Calculated properties

free pair of neutral manganese and hafnium atoms, manganese projectile, hafnium target at rest, energies in the laboratory system, classical scattering by the repulsive branch of the lowest state identified; scalar-relativistic r2SCAN (remark: not checked against measurements); stopping cross section due to elastic nuclear collisions at 131 eV: 178 eV Å²; stopping cross section due to elastic nuclear collisions at 392 eV: 356 eV Å²; stopping cross section due to elastic nuclear collisions at 1308 eV: 701 eV Å²; stopping cross section due to elastic nuclear collisions at 3923 eV: 1160 eV Å²
bare Co(0001), ordered monolayer of the alcohol C4H10O (R-OH → RO* + ½ H2, R = butyl), 4.76 molecules per nm², 1 per cell; rev-vdW-DF2 (remark: this kind of calculation missed its lab check); monolayer height, measured from the uncoated surface's highest atom to the molecules' highest atom with H omitted: 5.5 Å